## Pd2AgCuIn (space group R3m), (11-20) surface, 7.2 Å film
hybrid DFT (HSE06) results
calculated band gap: 0.0 eV

## (001) HfTi2VO8 surface (space group Immm, No. 71), 9.9 Å thick
hybrid DFT (HSE06) results
calculated band gap: 2.1 eV

## (100) Ge2Si surface (space group C2, No. 5), slab thickness 8.3 Å, H-passivated
HISS results
calculated band gap: 2.6 eV

## Ta3IrRu3Al (space group I4mm)
TM results
calculated band gap: 0.0 eV

## CdBr2 (space group R-3m)
MVS results
calculated band gap: 4.3 eV

## Au2CuSn3 (space group P6322), (11-20) surface, 11.1 Å film
HISS results
calculated band gap: 0.0 eV

## ThAu2Si2 (space group I4/mmm, No. 139)
DFT-LDA results
calculated band gap: 0.0 eV

## PtGeS (space group Pca21)
HSEsol results
calculated band gap: 1.3 eV